First-principles data

When the (110) face of L10 AuCu (8.1 Å thick film) is calculated with DFT-PBE, the electronic DOS in a window of about ±0.2 eV centered on the Fermi energy is 0.317 states/eV per atom.

We ran DFT (LDA) on the (110) surface of CsCl-type LaHg [Pm-3m] (8.3 Å film) and found that its electronic DOS in a window of about ±0.2 eV centered on the Fermi energy is 1.161 states/eV per atom.

When TiRuIrAl [P4mm, #99] is calculated with DFT-PBEsol, the volume is 13.8 Å³/atom.

When a Nb atom occupying a Zr lattice site in ZrCuSiAs [P4/nmm, #129] (1-in-8 replacement) is calculated with DFT-PBEsol, the electronic DOS in a window of about ±0.4 eV centered on the Fermi energy is 0.242 states/eV per atom.